DFT results

| Crystal | Symmetry | System | Method | Remark | Result |
|---|---|---|---|---|---|
| ordered Nb0.5Ta1.5C | C2/m, No. 12 | biaxially strained by -1.5% in the (001) plane | DFT-r2SCAN | - | DOS within ~0.4 eV of E_F 0.275 states/eV per atom; energy relative to the unstrained structure 10.25 meV/atom; mean in-plane stress (negative in compression) -8.004 GPa |
| Bi2Hf | Pnma, No. 62 | - | DFT (LDA) | - | DOS within ~0.4 eV of E_F 0.341 states/eV per atom |
| Sn2CuNi8In | P3m1, No. 156 | - | AM05 | - | DOS within ~0.4 eV of E_F 0.880 states/eV per atom |
| In3Cu3Pd4Ni2 | P3m1, No. 156 | - | revTPSS | - | DOS within ~0.4 eV of E_F 0.558 states/eV per atom |
| NbSTe | Cm, No. 8 | at p = 1.5 GPa | optB86b-vdW | doubtful: the average over energy may be far from the value at the Fermi level itself, and can even change the other way | DOS within ~0.4 eV of E_F 0.710 states/eV per atom |
| Pt9MnSc2 | P4/mmm, No. 123 | - | DFT-PBEsol | - | DOS within ~0.4 eV of E_F 0.699 states/eV per atom; degree of spin polarisation around E_F 18.04 %; maximum local spin moment 3.764 Bohr magnetons |
| SnPt2MoSe8 | P2/m | - | DFT (LDA) | - | DOS within ~0.4 eV of E_F 0.412 states/eV per atom |
| Ba4Sr6PdAu | Pmmm | - | DFT-PBEsol | - | DOS within ~0.4 eV of E_F 1.098 states/eV per atom |
| MoNb4Si3 | I4/mcm, No. 140 | - | DFT-r2SCAN | - | DOS within ~0.4 eV of E_F 0.560 states/eV per atom |
| Ti2MnSe4 | C2/m, No. 12 | parallel spin configuration | WC | - | DOS within ~0.4 eV of E_F 0.543 states/eV per atom; degree of spin polarisation around E_F -20.24 %; maximum local spin moment 3.795 Bohr magnetons |
| NbNiGe | Pnma | +2% biaxial strain in the (001) plane | DFT-PBEsol | - | DOS within ~0.4 eV of E_F 0.612 states/eV per atom; energy relative to the unstrained structure 11.06 meV/atom; mean in-plane stress (negative in compression) 6.335 GPa |
| Ni3Co2Si10 | Immm, No. 71 | biaxially strained by +2.4% in the (001) plane | DFT (LDA) | - | DOS within ~0.4 eV of E_F 0.203 states/eV per atom |
| Ag2LiF4 | Fd-3m, No. 227 | - | DFT-PBEsol | - | DOS within ~0.4 eV of E_F 1.396 states/eV per atom |
| ordered NbW0.5Mo0.5Co4 | P3m1, No. 156 | - | DFT-HSE06 | doubtful: a missing or small moment may come from starting with too little spin, or none | DOS within ~0.4 eV of E_F 0.835 states/eV per atom |
| GePb11 | P31m, No. 157 | - | revTPSS | - | DOS within ~0.4 eV of E_F 0.413 states/eV per atom |
| SnReMo2S8 | Pmm2, No. 25 | Pmm2-type order, 57% pairs of dissimilar atoms | r2SCAN+D3(BJ) | - | DOS within ~0.4 eV of E_F 0.324 states/eV per atom |
| ordered ScSi1.25Ge0.75 | Cm, No. 8 | - | DFT-PBEsol | - | DOS within ~0.4 eV of E_F 0.401 states/eV per atom; shear modulus (VRH average) 75.84 GPa; Young's modulus (Voigt–Reuss–Hill average) 180.2 GPa; ν (Hill average) 0.188; polycrystalline longitudinal sound velocity 6.668 km/s; S-wave velocity of the polycrystalline material 4.133 km/s |
| IrCo5Ti6 | Immm, No. 71 | +2% uniaxial strain parallel to [010] | DFT-PBEsol | - | DOS within ~0.4 eV of E_F 1.085 states/eV per atom; degree of spin polarisation around E_F 15.50 %; maximum local spin moment 0.963 Bohr magnetons; energy relative to the unstrained structure 2.420 meV/atom; axial stress under uniaxial loading (tensile positive) 2.487 GPa |
| MnLa2KO5 | Immm, No. 71 | parallel spin configuration | DFT-PBEsol | - | DOS within ~0.4 eV of E_F 0.195 states/eV per atom; degree of spin polarisation around E_F 83.54 %; maximum local spin moment 3.164 Bohr magnetons |
| Ta6W5Ru | Immm | - | HISS | - | DOS within ~0.4 eV of E_F 0.482 states/eV per atom |
| CO2 (carbon dioxide) | Fm-3m, No. 225 | - | DFT-r2SCAN | - | DOS within ~0.4 eV of E_F 0.624 states/eV per atom |
| Al2Mg3Co6Si | Immm, No. 71 | - | DFT-PBEsol | - | DOS within ~0.4 eV of E_F 0.670 states/eV per atom |
| Bi2FeCoO8 | Cmmm, No. 65 | under biaxial strain of +2.25% in the (100) plane, other dimensions fixed | DFT-r2SCAN | - | DOS within ~0.4 eV of E_F 0.242 states/eV per atom; degree of spin polarisation around E_F -19.63 %; maximum local spin moment 2.180 Bohr magnetons; energy relative to the unstrained structure 13.72 meV/atom; mean in-plane stress (negative in compression) 8.307 GPa |
| Ni3NbGe2 | P6_3/mmc, No. 194 | - | DFT-PBEsol | - | DOS within ~0.4 eV of E_F 0.649 states/eV per atom |